Simulation summary

When a single W adatom on Ta(110) with Ag in a quarter of its top layer is calculated with r2SCAN+rVV10 (remark: the added element's arrangement is assumed), the adatom–Ta bond length (shortest) at the lowest-barrier diffusion transition state is 2.34 Å, the Δz from the clean surface's topmost atom, at the saddle point of the hop with the lowest activation energy is 1.72 Å, the Bader partial charge at the lowest-barrier hop's transition state is -0.32 e and the magnitude of the Hirshfeld atomic spin population N↑ − N↓ of the adatom at the easiest hop's saddle point is 0.30 μB. When a single gallium adatom on the clean tantalum-terminated (0001) surface of θ-TaN is calculated with rev-vdW-DF2, the adatom–Ta bond length (shortest) at the lowest-barrier diffusion transition state is 2.65 Å, the Δz from the clean surface's topmost atom, at the saddle point of the hop with the lowest activation energy is 2.16 Å, the Bader partial charge at the lowest-barrier hop's transition state is -0.14 e and the magnitude of the Hirshfeld atomic spin population N↑ − N↓ of the adatom at the easiest hop's saddle point is 0.00 μB.